- F4 Mg1 Mn1 (space group P21/c, no. 14), chlorine incorporated on the fluorine sublattice (next to 1 Mg and 2 Mn), 1 of 24 replaced: DFT (LDA) total spin magnetic moment of the cell 0.000 μB, largest local spin magnetic moment μ_spin 4.858 μB
- Al1 C1 Ge6 Si6 (space group P1, no. 1), close dopant pair: DFT-r2SCAN (remark: doubtful) pair interaction energy (negative = attractive) -0.182 eV
- Ag1 Co1 (space group P-3m1, no. 164), gold incorporated on the silver sublattice, 1 of 18 replaced: WC electronic DOS in a window of about ±0.4 eV centered on the Fermi energy 0.708 states/eV per atom, spin polarization around the Fermi energy -55.68 %, total spin magnetic moment of the cell 30.93 μB, largest local spin magnetic moment μ_spin 1.785 μB
- At1 Hf1 N1, 2D sheet: SOGGA conduction band minimum below the vacuum level 3.92 eV
- ordered Ti2Ta0.5Nb0.5P (space group Amm2, no. 38): rev-vdW-DF2 electronic DOS in a window of about ±0.4 eV centered on the Fermi energy 0.725 states/eV per atom
- Ag3 K1 S3 Se1 Zr1 (space group R3m, no. 160): DFT-HSE06 computed electronic band gap 2.30 eV
- C4 Hf5 N1(010) surface (space group Immm, no. 71), 9.2 Å thick film: optB88-vdW (remark: doubtful: it includes the strain energy of another functional's geometry) surface energy σ 2.03 J/m^2
- Cu2 Zn1 Zr2 (space group P4/mbm, no. 127), neutral zirconium vacancy, 30-site supercell: DFT-r2SCAN mean radial displacement of the defect's first coordination shell (positive outward) -0.176 Å, greatest distance moved by any host atom 0.396 Å